DFT results

amorphous InGaZnO_x (In/Ga/Zn molar ratio 1/4/1), Ga atom (bonded to 4 O; 3.76 Å from the defect) at interstitial H (charge +1; as a hydroxyl; nearest metals Zn at 2.5 Å, Ga at 2.6 Å, In at 2.6 Å, Ga at 2.8 Å and Ga at 2.8 Å)
functional: LAK on r²SCAN geometries
remark: such values missed their lab check; a learned potential made the glass; includes a lasting rearrangement of the glass
nuclear quadrupole coupling constant C_Q of ⁷¹Ga: 23.3 MHz

amorphous In-Ga oxide (In:Ga = 1:2), H atom (of a hydroxyl; nearest O at 1.000 and 1.64 Å; its O has Ga at 1.96 Å (which has 5 O), In at 2.17 Å (6 O), In at 2.64 Å (7 O)) at an O vacancy holding two H (charge +2; as one H on metal and a hydroxyl; the missing O was bonded to 1 In and 2 Ga; nearest metals Ga at 1.9 Å, In at 2.2 Å, Ga at 2.5 Å, Ga at 2.8 Å and Ga at 3.6 Å)
functional: LAK on r²SCAN geometries
remark: such values missed their lab check, which had only other elements; a learned potential made the glass
²H QCC (C_Q): 0.187 MHz
quadrupolar asymmetry parameter ηQ: 0.13

excess nitrogen atom in a-W₂C, single cell, most stable site, neighbours W 2.05, 2.05, 2.06, 2.09, 2.13 Å
functional: r²SCAN
remark: a learned potential made the glass
nitrogen vibrational wavenumber in the fixed host (lowest of three modes): 498 cm⁻¹
frequency of the second-lowest of the three nitrogen vibrational modes with the host held fixed: 618 cm⁻¹
nitrogen vibrational wavenumber in the fixed host (highest of three modes): 682 cm⁻¹

hexagonal lanthana [P3̄m1], N–N defect pair (N_O–N_O), charge +3, spin 1/2, on the O site with 4 La at a mean 2.39 Å and the O site with 4 La at a mean 2.39 Å, about Ci symmetry, nucleus: La with 6 O at 2.34 to 2.64 Å and 1 N at 2.99 Å, 2.99 Å from the atom with the most spin, mean of 2 alike
functional: PBEsol on HSE06 geometries
remark: the isotropic part lacks core polarization
¹³⁹La isotropic hyperfine coupling constant: -1.68 MHz
anisotropic ¹³⁹La hyperfine coupling constant b (A∥ = a + 2b): -0.20 MHz

monoclinic ZrO2 [P21/c], Sc on Zr's site next to Sc on Zr's site, charge 0, atom: Sc with 7 O at 2.08 to 2.25 Å, part of the defect
functional: r²SCAN ΔSCF
remark: such values missed their lab check, which had only other elements
Sc 2p core-level binding energy shift relative to substitutional Sc on the Zr site in charge state -1: 0.18 eV
initial-state contribution to the Sc 2p core-level shift relative to substitutional Sc on the Zr site in charge state -1: 0.22 eV
final-state relaxation contribution to the Sc 2p BE shift (reference: Sc on the Zr sublattice at charge -1): -0.04 eV

h-boron nitride, Mg on the B site, M_tot = 2 μ_B at q = +1, M_tot = 1 μ_B at q = 0
functional: r²SCAN + one-dimensional multiphonon theory with HSE06 coupling
remark: it has rearranged away from the named sites; the carrier changes its orbital on the way; from an extrapolated curve; near or past the s-wave limit, so it only shows fast capture; such values missed their lab check badly, and real capture can be far faster
direct NMP hole capture cross section, 300 K, charge state 0: 2.6e-14 cm²

sulfur diffusion along the CSL heterointerface of Ir(111) and Al-terminated α-phase Al₂O₃(0001), periodic interface cell with 3:1 surface cells, 30° between the lattices, Al₂O₃ strain -1.1% × -1.1%
functional: RPBE
remark: the same calculation in r2SCAN missed its lab check; an idealized interface; the cell's two interfaces act on each other across the thin layer
activation energy for migration of the S–vacancy pair on Ir sites along [1̄01]: 1.85 eV
activation energy for migration of the S–vacancy pair on Ir sites along [12̄1]: 1.85 eV
barrier to sulfur migration by an interstitial or interstitialcy mechanism along [1̄01]: 1.13 eV
barrier to sulfur migration by an interstitial or interstitialcy mechanism along [12̄1]: 1.13 eV

3C-SiC [F-43m], Ir on Si's site, 3C polytype, charge 0, spin 1/2, about Cs symmetry, nucleus: C with 3 Si at 1.87 to 1.91 Å and 1 Ir at 2.00 Å, 2.0 Å from the atom with the most spin
functional: r²SCAN on HSE06 geometries
remark: probably depends on the cell's size
spin-up minus spin-down electron count in the atom's Voronoi cell: 0.051 electrons